Computed values

formula, symmetry, system, method, remark, result
monoclinic HfO2, P21/c, "N on O's site next to N on O's site, on the O site with 3 Hf neighbours at a mean 2.08 Å and the O site with 3 Hf neighbours at a mean 2.08 Å, net spin 1 μB at charge +1 and 0 μB at charge 0", HISS, "it has rearranged away from the named sites; one charge is never the lowest (negative U); such barriers missed their lab check, and real ones can be far lower", classical capture barrier from the configuration-coordinate curves (electron capture at charge +1) 1.31 eV; Marcus capture barrier (electron capture at charge +1) 0.39 eV
diamond cubic silicon, Fd-3m, "pair made of Sb at a substitutional site and Sb at a substitutional site, spin magnetic moments of 0 and 1 μB in charge states +2 and +1, respectively", r2SCAN, "the pair isn't bound at some charges; depends on the cell's size; from an extrapolated curve; such barriers missed their lab check, and real ones can be far lower", classical capture barrier from the configuration-coordinate curves (hole capture at charge +1) 2.03 eV
4H-silicon carbide, -, "pair made of vanadium substituting for Si and a C-site vacancy, C at the h site, Si at the k site, total moment 1 μB for q = +2 and 2 μB for q = +1, metastable geometry for q = +1", HSE06, "such barriers missed their lab check, and real ones can be far lower", classical capture barrier from the configuration-coordinate curves (hole capture at charge +1) 0.00 eV; Marcus capture barrier (hole capture at charge +1) 0.00 eV